{"formula": "Ti2TaC3", "sg": "P-6m2", "xc": "DFT (PBE)", "density of states within about 0.4 eV of the Fermi level [states/eV per atom]": 0.265}
{"formula": "VWS3Se", "sg": "P3m1", "xc": "DFT-LDA", "density of states within about 0.4 eV of the Fermi level [states/eV per atom]": 0.342, "spin polarisation near the Fermi level [%]": -10.40, "largest spin moment on one atom [μB]": 0.592}
{"formula": "AlTaHfC", "sg": "P-3m1", "case": "ordering with P-3m1 symmetry, 0% of pairs unlike", "xc": "DFT (PBE)", "density of states within about 0.4 eV of the Fermi level [states/eV per atom]": 0.329}
{"formula": "FeB-type TiSi", "sg": "Pnma", "xc": "DFT (PBE)", "density of states within about 0.4 eV of the Fermi level [states/eV per atom]": 0.386}